{"formula": "Zr₃RuO", "sg": "Cmcm", "xc": "r2SCAN", "volume [Å³/atom]": 17}
{"formula": "Nb₅VW₂", "sg": "I4/mmm", "xc": "r2SCAN", "volume [Å³/atom]": 17}
{"formula": "Zn₅Ga₁₂Al₂", "sg": "C2/m", "xc": "r2SCAN", "volume [Å³/atom]": 18}
{"formula": "PdCuAg₂", "sg": "Pmma", "xc": "r2SCAN", "volume [Å³/atom]": 15}
{"formula": "BaPd₄Ge₄", "sg": "I4/m", "xc": "r2SCAN", "volume [Å³/atom]": 20}
{"formula": "Y2MnGa6", "sg": "Fm-3m", "xc": "r2SCAN", "volume [Å³/atom]": 18}
{"formula": "NaGaTeS", "sg": "I2₁2₁2₁", "xc": "r²SCAN+rVV10", "volume [Å³/atom]": 27}
{"formula": "ZrCu₄", "sg": "I4/m", "xc": "r2SCAN", "volume [Å³/atom]": 14}
{"formula": "KPuO₄", "sg": "C2/c", "xc": "r2SCAN", "volume [Å³/atom]": 16}
{"formula": "SrMoMnP₂", "sg": "I4̄m2", "xc": "r2SCAN", "volume [Å³/atom]": 19}
{"formula": "CoNi₂", "sg": "Cmcm", "xc": "r2SCAN", "volume [Å³/atom]": 11}
{"formula": "high-pressure Ama2 lithium tetrahydroborate", "xc": "r2SCAN", "volume [Å³/atom]": 8}
{"formula": "Na₂DyTmTe₄", "sg": "P2/m", "xc": "r²SCAN+rVV10", "volume [Å³/atom]": 31}
{"formula": "Sc₃Zn₄In₂", "sg": "C2/m", "xc": "r2SCAN", "volume [Å³/atom]": 19}
{"formula": "ScNbRu₂", "sg": "Pmma", "xc": "r2SCAN", "volume [Å³/atom]": 16}
{"formula": "Rb₃YNp₂Se₆", "sg": "C2/m", "xc": "r²SCAN+rVV10", "volume [Å³/atom]": 31}